First-principles data

According to sX-LDA, NbRbCl6 [R-3, No. 148] has a calculated Eg of 3.0 eV.
According to HSE06, MgHg4Se2S2Te [C2] has a calculated Eg of 0.3 eV.
At the HSE06 level, the (010) face of HfTl2Se3 [P2_1/m, No. 11] (5.9 Å thick film) shows a calculated Eg of 2.2 eV.
According to HSE06, Y4SeS7 [P1, No. 1] has a calculated Eg of 2.8 eV.
According to HSE06, the (110) face of Sn2Ag8Mg [C2/m, No. 12] (3.9 Å thick film) has a calculated Eg of 0.0 eV.
At the BEEF-vdW level, ilmenite NiTiO3 [R-3] shows a calculated Eg of 1.1 eV.
At the mTASK level, Na3K5O4 [Imm2, No. 44] shows a calculated Eg of 4.6 eV.
At the LDA level, the (101) surface of Sc5Cu4Al [P4/mmm] (12.6 Å film) shows a calculated Eg of 0.0 eV.